ScInMnSe3 [Cmcm] by DFT (r2SCAN) (remark: not the ground state) => net spin moment 0.82 μ_B/atom
tetragonal Ir4Ni5 [No. 139], (1 0 0) surface, 7.8 Å thin film by DFT (r2SCAN) => net spin moment 0.71 μ_B/atom
ErMnO3 [Pnma] by DFT (PBEsol) => net spin moment 1.25 μ_B/atom
TaCo2Ni, film with its surfaces parallel to the (100) planes, ~9 Å thick, outermost Co replaced by Ru by HISS => net spin moment 0.68 μ_B/atom